Q: What does MS0 give for a W-for-Nb substitution (14-fold site) in MoNb₅Ti₂ [I4/mmm] (1/20 substitution)?
A: The DOS within ~0.4 eV of EF is 1.387 states/eV per atom.

Q: What does HSE give for the In₃Au₃Sb (0001) surface [R3̄] (slab thickness = 11.2 Å) (remark: doubtful)?
A: The DOS within ~0.2 eV of EF is 0.329 states/eV per atom.

Q: What does PET-OMat-S+D3(BJ) (machine-learned potential) give for zinc indium selenide (ZnIn₂Se₄) [P3m1]?
A: The bulk modulus B is 42 GPa.

Q: What does HSE06+D3(BJ) give for an isolated sheet of Pt₂Sn₃S₁₀ [C2/m] (2-layer-thick film)?
A: The theoretical direct band gap is 2.467 eV and the orientationally averaged effective hole mass (harmonic average) is 1.314 m_0.

Q: What does GGA-PBEsol give for the RhTi (010) surface [Cmcm] (slab thickness = 9.3 Å)?
A: The specific surface energy is 1.88 J m-2.

Task: estimate the HSE result for Mn2PtCu [F222] (remark: not the ground state).
Answer: theoretical band gap 0.00 eV

Q: What does HISS give for the (100) surface of Ti4CO5 [C2/m] (18.3 Å film)?
A: The DOS within ~0.2 eV of EF is 0.153 states/eV per atom.

Q: What does HSE give for a neutral Hf-site vacancy (site 1 of 2) in NbHf₂TiO₈ [P1] (36-atom cell, chemical potentials of the pure elements) (remark: doubtful: it includes the strain energy of another functional's geometry)?
A: The defect formation enthalpy ΔHf is 7.13 eV.